First-principles data

Si-site B at the coincidence heterointerface of CoSi₂(111) (Si termination) with Ti(0001), one solute atom per 0.86 nm², matched at 7:12 surface cells, rotated by 10.9°, Ti strained by -2.2% and -2.2% | DFT-r2SCAN (remark: not checked against measurements; an idealized interface, with no sites tried inside the Ti; the partner has distorted; the fracture surfaces are metastable; may depend strongly on the coverage; the host has moments that may be an artifact; the interface was relaxed in a higher electronic state; the conductor would break within itself first) | FS segregation energy from bulk CoSi₂ substitution to the Ti fracture surface (negative = bound) -0.62 eV